DFT results

When Sn$_{2}$Ni$_{3}$CoY$_{4}$ (space group Cm, monoclinic) is calculated with PET-OMat-S (machine-learned potential) (remark: doubtful: it relaxed to a cell whose proportions differ from the given one's by over 8%), the S-wave velocity of the polycrystalline material is 2.219 km s⁻¹ and the Debye temperature from elastic constants is 271.6 K. When Pd$_{2}$Ba$_{4}$TeS (space group Imma, orthorhombic) is calculated with PET-OMAD-S+D3(BJ) (machine-learned potential), the S-wave velocity of the polycrystalline material is 1.847 km s⁻¹ and the Debye temperature from elastic constants is 190.2 K. When InAlSc$_{2}$N$_{4}$ (space group Pm, monoclinic) is calculated with PET-OMAD-S (machine-learned potential), the S-wave velocity of the polycrystalline material is 3.344 km s⁻¹ and the Debye temperature from elastic constants is 470.7 K. When MoTa$_{5}$C$_{5}$ (space group P1, triclinic) is calculated with PET-MAD-S 1.6 (machine-learned potential), the S-wave velocity of the polycrystalline material is 2.813 km s⁻¹ and the Debye temperature from elastic constants is 409.4 K. We ran MACE-MPA-0 (machine-learned potential) on Cd2SiGeO6 (space group R3) and found that its S-wave velocity of the polycrystalline material is 2.965 km s⁻¹ and its Debye temperature from elastic constants is 442.0 K. When C$_{3}$Sn$_{3}$Si$_{2}$ (space group Cm, monoclinic) is calculated with PET-MAD-S 1.6 (machine-learned potential), the S-wave velocity of the polycrystalline material is 3.677 km s⁻¹ and the Debye temperature from elastic constants is 474.9 K. We ran PET-OMat-S (machine-learned potential) on Co$_{2}$FeRh$_{6}$Ti$_{3}$ (space group C2/m, monoclinic) (remark: not the ground state) and found that its S-wave velocity of the polycrystalline material is 3.058 km s⁻¹ and its Debye temperature from elastic constants is 424.4 K. When SnCa$_{4}$GeTe$_{6}$ (space group C2/m, monoclinic) is calculated with GGA-PBEsol, the S-wave velocity of the polycrystalline material is 2.248 km s⁻¹ and the Debye temperature from elastic constants is 237.9 K.